Computed values

At the ωB97M-V//ωB97X-D3(BJ) level, gaseous GeH2(iBu) (name: dihydrido(isobutyl)germanium) shows a Ge 4p weight in the excess-electron MO of the relaxed anion of 66 %, a Ge 4s weight in the excess-electron MO of the relaxed anion of 18 %, a H 1s weight in the excess-electron MO of the relaxed anion of 7 %, a C 2p weight in the excess-electron MO of the relaxed anion of 7 % and a root-mean-square radius of the excess electron's orbital at the optimized anion geometry of 1.9 Å.